rhombohedral PbAt2 (R-3m), 2D sheet, 3 layers
functional: HLE17
ionization energy: 7.13 eV

orthorhombic CsC (Pnma), (010) facet, 7.4 Å film
functional: DFT (PBEsol)
remark: doubtful: the cells may differ in a second way, such as a distortion that only some of them made, so their differences needn't come from the stated change
ionization energy: 2.84 eV